First-principles data

GGA-PBEsol gives K$_4$CuP$_2$ (R$\bar{3}$m, No. 166) a magnetization M of 0.14 Bohr magnetons per atom. HSE12s predicts that In2MnHfTiS6 (C2) has a magnetization M of 0.45 Bohr magnetons per atom. GGA-PBEsol gives the (1 1 0) surface plane of MnCoPtGa (F$\bar{4}$3m, No. 216) (8.4 Å film) a magnetization M of 1.20 Bohr magnetons per atom. HSE predicts that the (0 1 0) surface plane of V$_2$IrTe$_6$ (C2/m, No. 12) (7.9 Å film) has a magnetization M of 0.35 Bohr magnetons per atom. GGA-PBEsol predicts that the (001) surface of Co8Au (I4/mmm) (5.3 Å film) has a magnetization M of 1.58 Bohr magnetons per atom. r²SCAN predicts that YFe$_4$Si$_2$ (P4$_2$/mnm, No. 136) (remark: doubtful: it relaxed to a cell whose proportions differ from the given one's by over 8%) has a magnetization M of 1.35 Bohr magnetons per atom. GGA-PBEsol gives the (0 1 0) surface plane of TbSeO$_3$Cl (Pnma, No. 62) (7.0 Å film) a magnetization M of 1.00 Bohr magnetons per atom. r²SCAN+rVV10 gives Co$_6$Pd (I4/mmm, No. 139) a magnetization M of 1.66 Bohr magnetons per atom. LDA gives a (001)-oriented film of CoPt (about 7 Å thick, with Pd for the outermost Pt) a magnetization M of 0.98 Bohr magnetons per atom. vdW-DF2 gives the (1 1 0) surface plane of Fe$_5$CoPt$_4$ (Pmmm, No. 47) (8.6 Å film) a magnetization M of 1.70 Bohr magnetons per atom. GGA-PBEsol gives the (1 0 0) surface plane of TbNiSb$_2$ (P4/nmm, No. 129) (8.6 Å film) a magnetization M of 1.44 Bohr magnetons per atom. GGA-PBEsol predicts that the (1 0 0) surface plane of Tb$_2$BiO$_2$ (I4/mmm, No. 139) (7.7 Å film) has a magnetization M of 2.39 Bohr magnetons per atom. GGA-PBEsol predicts that the (10$\bar{1}$0) surface plane of CrPdAs (P$\bar{6}$2m, No. 189) (22.4 Å film) has a magnetization M of 0.99 Bohr magnetons per atom. HSE12 predicts that HfCrP (Pnma, No. 62) has a magnetization M of 1.00 Bohr magnetons per atom. HISS predicts that Ti$_4$Nb$_4$Mo$_4$CoCu$_3$ (P$\bar{4}$3m, No. 215) has a magnetization M of 0.13 Bohr magnetons per atom. r²SCAN gives the (0 0 1) surface plane of FePd$_2$Ni$_6$ (C2/m, No. 12) (10.8 Å film) a magnetization M of 0.91 Bohr magnetons per atom. optB88-vdW predicts that CoNiAl5 (Cm) has a magnetization M of 0.07 Bohr magnetons per atom. HSE12s predicts that Mn$_3$Ga (P6$_3$/mmc, No. 194) (remark: not the ground state; doubtful: the cells may be in different spin or electronic states, so their differences needn't come from the stated change) has a magnetization M of 2.77 Bohr magnetons per atom. When Mn3Ga (D022, I4/mmm) is measured, the saturation moment per atom is 0.26 μB. GGA-PBEsol gives TiMnPdCd (Pmmm, No. 47) (remark: doubtful) a magnetization M of 0.28 Bohr magnetons per atom. HISS gives a (001) film of Pb2RuBiO6 (about 8 Å thick (on the ordered crystal's own axes), with Ba for the outermost Pb) a magnetization M of 0.30 Bohr magnetons per atom. r²SCAN gives MgCu$_2$Zn$_3$O$_6$ (P31m, No. 157) a magnetization M of 0.17 Bohr magnetons per atom. BEEF-vdW gives Zr$_2$TiGa$_2$ (P4/mbm, No. 127) a magnetization M of 0.35 Bohr magnetons per atom. GGA-PBEsol predicts that the (10$\bar{1}$0) surface plane of Mn$_2$ZnC (P6$_3$/mmc, No. 194) (12.2 Å film) has a magnetization M of 0.94 Bohr magnetons per atom. PBEsol+SOC gives the (1 1 1) surface plane of L12 VCo$_3$ (4.0 Å film) (remark: doubtful) a magnetization M of 0.64 Bohr magnetons per atom.